Simulation summary

Task: estimate the MACE-MPA-0 (machine-learned potential) result for the point defect Al_Ge in GeSiCSn (space group P63mc, hexagonal) (1 in 8).
Answer: substitution energy 0.67 eV

Task: estimate the GGA-PBE result for the point defect Li_Na in NaMo3Se3 (space group P63/m, hexagonal) (1 in 4) (remark: doubtful: it includes the strain energy of another functional's geometry).
Answer: substitution energy 0.29 eV

Q: What does PET-OMAD-S (machine-learned potential) give for the point defect Se_C in α-WC (under -3% of biaxial strain in the (0001) plane, 1 in 18)?
A: The substitution energy is 4.64 eV.

Task: estimate the GGA-PBEsol result for the point defect W_Ta in AlTaO4 (space group Cmmm, orthorhombic) (1 in 4).
Answer: substitution energy 2.81 eV

Q: What does GGA-PBE give for P substituting for S in CoSbS (space group P213) (1 in 16) (remark: doubtful: it includes the strain energy of another functional's geometry)?
A: The substitution energy is 0.60 eV.

Task: estimate the GGA-PBE result for the point defect P_O (next to 1 Nb and 1 Ta) in TaNbO5 (space group P21/m, monoclinic) (1 in 20).
Answer: substitution energy 6.20 eV

Q: What does AM05 give for the point defect Bi_Te (site 1 of 4) in SnGe4SeTe4 (space group Cm, monoclinic) (1 in 12) (remark: doubtful: it includes the strain energy of another functional's geometry)?
A: The substitution energy is 0.95 eV.

Q: What does MACE-MPA-0 (machine-learned potential) give for the point defect Mn_Al (site 2 of 3) in GaAlN2 (space group P3m1, trigonal) (1 in 12)?
A: The substitution energy is 3.22 eV.

Q: What does WC give for Re substituting for Nb (site 2 of 3) in WNb3 (space group Pmmm) (under -0.8% of biaxial strain in the (100) plane ({110} on the underlying cubic axes), 1 in 24) (remark: doubtful: it includes the strain energy of another functional's geometry)?
A: The substitution energy is -0.81 eV.

Task: estimate the r²SCAN result for Ge substituting for As in Sr4As2O (space group I4/mmm) (1 in 10).
Answer: substitution energy 2.44 eV

Task: estimate the PET-MAD-S 1.6 (machine-learned potential) result for the point defect In_Mg in B2 MgAg (1 in 16).
Answer: substitution energy 0.21 eV

Q: What does GGA-PBE give for the point defect P_O (3-fold site) in MgTiO3 (space group C2/m, monoclinic) (1 in 18) (remark: doubtful: it includes the strain energy of another functional's geometry)?
A: The substitution energy is 7.04 eV.

Task: estimate the PET-OMat-S (machine-learned potential) result for Bi substituting for Ta in a sheet of TaSnS4 (1 in 6).
Answer: substitution energy 2.39 eV

Task: estimate the r²SCAN result for Zr substituting for La in La (space group I4/mmm) (1 in 36).
Answer: substitution energy 0.51 eV

Task: estimate the GGA-PBEsol result for the point defect Ge_Al in MgZnAl4S8 (space group I-4m2, tetragonal) (1 in 8).
Answer: substitution energy 2.52 eV

Q: What does PET-OMAD-S+D3(BJ) (machine-learned potential) give for the point defect As_S in GaS (space group R-3m, rhombohedral) (under +2.4% of biaxial strain in the (0001) plane, 1 in 32)?
A: The substitution energy is 1.38 eV.